Simulation summary

At the r²SCAN level, the C$_{i}$ defect in 4H-carborundum (4H polytype, charge -2, C1 symmetry, atom: the defect's C, with 1 C and 3 Si as neighbours) shows an on-site force constant along the stiffest axis (all other atoms fixed) of 59.0 eV/Å², a self-force constant along the middle principal axis with the rest of the lattice frozen of 27.7 eV/Å² and a minimum principal value of the onsite force-constant tensor Φ$_{ii}$ (all other atoms clamped) of 7.54 eV/Å².

According to r²SCAN, the F$_{O}$–Vac$_{Si}$ pair in quartz (silicon(IV) oxide) (P3$_2$21) (charge -2, C1 symmetry, atom: the defect's F, with 1 Si as neighbours) has an on-site force constant along the stiffest axis (all other atoms fixed) of 39.3 eV/Å², a self-force constant along the middle principal axis with the rest of the lattice frozen of 3.58 eV/Å² and a minimum principal value of the onsite force-constant tensor Φ$_{ii}$ (all other atoms clamped) of 3.41 eV/Å².

According to r²SCAN, the N$_{Si}$–O$_{i}$ pair in elemental silicon (Si) (charge 0, C1 symmetry, atom: the defect's N, with 3 Si as neighbours) has an on-site force constant along the stiffest axis (all other atoms fixed) of 24.6 eV/Å², a self-force constant along the middle principal axis with the rest of the lattice frozen of 18.9 eV/Å² and a minimum principal value of the onsite force-constant tensor Φ$_{ii}$ (all other atoms clamped) of 5.50 eV/Å².

At the r²SCAN level, the Sn$_{Ga}$–O$_{i}$ pair in indium gallium zinc oxide (InGaZnO$_4$) (P2/m) (Ga and Zn ordered in rows, charge -1, Cs symmetry, atom: the defect's O, with 2 Zn and 1 Sn as neighbours) (remark: further local modes may be missing) shows an on-site force constant along the stiffest axis (all other atoms fixed) of 33.3 eV/Å², a self-force constant along the middle principal axis with the rest of the lattice frozen of 27.4 eV/Å² and a minimum principal value of the onsite force-constant tensor Φ$_{ii}$ (all other atoms clamped) of 4.05 eV/Å².

According to r²SCAN, the O$_{N}$–H$_{i}$ pair in gallium mononitride (GaN) (charge 0, Cs symmetry, atom: the defect's H, with 3 Ga as neighbours) has an on-site force constant along the stiffest axis (all other atoms fixed) of 11.8 eV/Å², a self-force constant along the middle principal axis with the rest of the lattice frozen of 5.90 eV/Å², a minimum principal value of the onsite force-constant tensor Φ$_{ii}$ (all other atoms clamped) of 4.41 eV/Å² and a H − D isotopic difference in harmonic zero-point vibrational energy (ZPVE) of 74 meV.

At the r²SCAN level, N on O's site next to N on O's site in monoclinic HfO2 (P21/c) (charge +3, at a 3-fold site of O, C1 symmetry, atom: the other of the defect's two N, with 1 N and 3 Hf as neighbours) shows an on-site force constant along the stiffest axis (all other atoms fixed) of 92.0 eV/Å², a self-force constant along the middle principal axis with the rest of the lattice frozen of 7.36 eV/Å² and a minimum principal value of the onsite force-constant tensor Φ$_{ii}$ (all other atoms clamped) of 6.06 eV/Å².

At the r²SCAN level, the P$_{Ga}$ defect in gallium monoarsenide (GaAs) (charge +1, Td symmetry, atom: the defect's P, with 4 As as neighbours) (remark: the cell may be too small) shows an on-site force constant along the stiffest axis (all other atoms fixed) of 8.20 eV/Å², a self-force constant along the middle principal axis with the rest of the lattice frozen of 8.16 eV/Å² and a minimum principal value of the onsite force-constant tensor Φ$_{ii}$ (all other atoms clamped) of 8.15 eV/Å².

According to r²SCAN, C on Si's site next to a vacancy of N in β-Si3N4 (P63/m) (charge +1, Cs symmetry, atom: the defect's C, with 3 N as neighbours) has an on-site force constant along the stiffest axis (all other atoms fixed) of 53.2 eV/Å², a self-force constant along the middle principal axis with the rest of the lattice frozen of 46.9 eV/Å² and a minimum principal value of the onsite force-constant tensor Φ$_{ii}$ (all other atoms clamped) of 20.0 eV/Å².

According to r²SCAN, the C$_{Al}$–O$_{i}$ pair in α-aluminum(III) oxide (R$\bar{3}$c) (charge +1, C1 symmetry, atom: the defect's C, with 4 O as neighbours) has an on-site force constant along the stiffest axis (all other atoms fixed) of 45.3 eV/Å², a self-force constant along the middle principal axis with the rest of the lattice frozen of 40.1 eV/Å² and a minimum principal value of the onsite force-constant tensor Φ$_{ii}$ (all other atoms clamped) of 38.7 eV/Å².

According to r²SCAN, the C$_{O}$ defect in beta-gallium sesquioxide (charge -2, at a 4-fold site of O, Cs symmetry, atom: the defect's C, with 4 Ga as neighbours) has an on-site force constant along the stiffest axis (all other atoms fixed) of 34.5 eV/Å², a self-force constant along the middle principal axis with the rest of the lattice frozen of 22.9 eV/Å² and a minimum principal value of the onsite force-constant tensor Φ$_{ii}$ (all other atoms clamped) of 19.4 eV/Å².

According to r²SCAN, the F$_{O}$–Vac$_{Si}$ pair in sinoite (disilicon dinitride oxide) (charge -3, C1 symmetry, atom: the defect's F, with 1 Si as neighbours) has an on-site force constant along the stiffest axis (all other atoms fixed) of 36.9 eV/Å², a self-force constant along the middle principal axis with the rest of the lattice frozen of 3.78 eV/Å² and a minimum principal value of the onsite force-constant tensor Φ$_{ii}$ (all other atoms clamped) of 2.71 eV/Å².